DFT results

Compound; Symmetry; Theory; Result
Ca2Mg6In3; P-62m; r2SCAN; density of states at the Fermi level 0.51 per eV per atom
SrEuO2H2Br2; #8; r2SCAN; "b-axis electron effective mass 0.31 m0; electron effective mass along a direction 7° from [10−1] 0.38 m0; electron effective mass along a direction 20° from [101] 0.46 m0"
TlOsSc2; #123; r2SCAN; "average Bader charge of Sc 1.52 e; average Bader charge of Os -2.05 e; average Bader charge of Tl -0.99 e"
Ga3Cu8La3; #12; r2SCAN; "width of the hyperbolic region 0.00 eV; average interband contribution to Im(ε) in the 800–2500 nm range 47"
Ag2ReBr6; R-3; r2SCAN+rVV10; "effective mass of holes in the a–b plane 2.4 m0; hole effective mass along the c axis 6.4 m0"
Sc4GeCl6; #55; r2SCAN+rVV10; E_f -2.1 eV per atom
Co2BiCsBr8; #148; HSE06; computed VBM–CBM gap 3.4 eV
GaNi4V; #12; r2SCAN; "avg. Bader vol. (V) 9.2 Å3; avg. Bader vol. (Ni) 11.7 Å3; avg. Bader vol. (Ga) 11.8 Å3"
In2CuAgTe2Se2; #5; r2SCAN+rVV10; "tellurium electric field gradient (V_zz) -25.9 ×10²¹ V/m²; tellurium electric field gradient (EFG) asymmetry parameter 0.73; selenium electric field gradient (V_zz) -15.9 ×10²¹ V/m²; selenium electric field gradient (EFG) asymmetry parameter 0.54"
Ag4LaBa; #47; r2SCAN; "Im ε_inter at ħω = 3 eV 5.6; Im ε_inter at ħω = 5 eV 5.1"
AgPd3Ba2; #166; r2SCAN; cell volume per atom 22 Å³/atom
NiFe2I8; C2/m; r2SCAN+U+rVV10; E_f -0.2 eV per atom